Formula & Symmetry & System & Method & Remark & Result \\
\hline
amorphous GeO2 & - & reaction Ge-O + CH3OH → Ge-OCH3 + H-O of one molecule with one Ge-O bond, at one 1.74 Å bond picked as typical, with the attacked Ge bonded to 4 O, and the leaving O to 2 Ge at an angle of 126° to the bond, with the molecule beside it, before it reacts & r2SCAN+rVV10 & a learned potential made the glass; other bonds change too & Bader charge on the attacked Ge atom 2.50 e; Bader effective charge of the departing O atom -1.25 e; Bader charge of the molecule-derived O -1.18 e; Bader charge on the transferred H atom 0.64 e \\
reaction Rh(acac)(cod)* → Rh(cyclo[CH2CH2CHCHCH2CHCHCH])(acac)* + H* on Rh(211) precovered with 4.5 Si per nm² & - & 1.78 nm² cell, acac: acetylacetonate, cod: 1,5-cyclooctadiene & harmonic transition-state theory on RPBE//rev-vdW-DF2 & may be too fast, as any rise to the separated fragments isn't counted & base-10 logarithm of the forward reaction rate constant in s⁻¹ at 200 °C -2.8; base-10 logarithm of the forward reaction rate constant in s⁻¹ at 300 °C -0.1; base-10 logarithm of the forward reaction rate constant in s⁻¹ at 400 °C 1.8; log10 of the reactive sticking probability at 300 °C -18.7 \\
nitrogen on the oxygen site near the interface of a-SiO2 on a-InGaZnO4 & - & site with 1 In, 1 Si and 1 Zn neighbors in amorphous SiO2, 0.3 Å away from interface 1 & r2SCAN & one site in one model; a metastable level in HSE06; includes a wider rearrangement of the stack; not converged with the cell's size; the same calculation in HSE06 missed its lab check & trap energy ET − EV for the +3/+2 transition, with respect to the a-InGaZnO4 valence band 1.13 eV; trap energy ET − EV for the +2/+1 transition, with respect to the a-InGaZnO4 valence band 0.48 eV; trap energy ET − EV for the 0/-1 transition, with respect to the a-InGaZnO4 valence band 1.33 eV \\
monolayer Ga2Te3 in the α-In2Se3 structure & - & in a form with both metals fourfold, on the polar form's lattice & r2SCAN+rVV10 & not checked against measurements; the gap closes away from the polar form, so it's sensitive to the k-mesh; the polar form is unstable & energy relative to the polar form -110.07 meV per 5-atom cell \\
clean Co(0001) & - & surface Co atom (bonded to 9 Co, and to C of the adsorbate; level with the adsorbate-free surface's top heavy atom; one of 3 alike) beside the adsorbed product of the step AlMe3 → AlMe2* + Me*, areal coverage of 1.19 per square nanometer & PBEsol ΔSCF on r2SCAN+rVV10 geometries & its lab check passed, but had no case like this; the product may have lower forms; about the mean of a spin-split line & binding energy offset of the cobalt 2p3/2 photoemission peak from the substrate's own peak -0.16 eV \\
polar orthorhombic hafnium dioxide & Pca21 & interstitial H atom next to substitutional Ti on the Hf site (H_i–Ti_Hf), charge 0, spin 1/2, about C1 symmetry, nucleus: Hf with 7 O at 2.03 to 2.23 Å, 3.89 Å from the atom with the most spin & r2SCAN on HSE06 geometries & the electron may be partly the host's own & site spin magnetisation (Voronoi-cell integration) 0.004 electrons \\
Si(111), with one OH on each top Si atom & - & ordered monolayer of the aminosilane C16H37NSi (O-H* + R-SiMe2(NMe2) → O-SiMe2R* + HNMe2, R = dodecyl) & rev-vdW-DF2 & not checked against measurements; a small difference, which magnifies errors; at one density or more, includes a rearrangement of the surface & ΔE_rxn per additional molecule for a coverage change from 2.61 to 3.13 nm⁻² (exothermic if negative) 0.2 eV \\
α-cristobalite SiO2(101) surface with 4.9 single silanol groups/nm² & - & reaction Ga-O-H* + Zr(NMe2)4 → Ga-O-Zr(NMe2)3* + HNMe2 (next cycle's ligand exchange; following O-H* + GaMe3 → O-GaMe2* + CH4 and then O-GaMe2* + H2O → O-GaMe(OH)* + CH4 and then O-GaMe(OH)* + H2O → O-Ga(OH)2* + CH4; the grafted Ga is bonded to one O and one OH of the surface), 1.63 nm² supercell & r2SCAN+rVV10 & this method missed its lab check on barriers; a lower path may exist; other bonds change too; the starting surface has a lower form & energy barrier relative to the adsorbed reactants 0.64 eV; ΔE‡ relative to separated reactants -1.81 eV; Ea,rev (from adsorbed products) 1.36 eV; overall kinetic barrier (largest E_later − E_earlier over all pairs of states, counting desorption) 1.81 eV \\